| Compound | System | Method | Remark | Si–H separation at charge state 0 [Å] | Harmonic Si-H stretching-mode wavenumber (q = 0) [cm^-1] | Si-H stretching-mode wavenumber including anharmonicity, charge state 0 [cm^-1] | Harmonic Si-D bond-stretching wavenumber, charge state q = 0 [cm^-1] | Anharmonic Si-D stretch wavenumber at charge state 0 [cm^-1] |
|---|---|---|---|---|---|---|---|---|
| P_Si–H complex near the SiO2/Si(001) interface (model 3) | in the silicon, 0.3 Å away from interface 1 | r2SCAN | one site in one model; the passivant doesn't stay bonded at the defect; this method missed its lab check | 1.472 | 2310 | 2252 | 1662 | 1632 |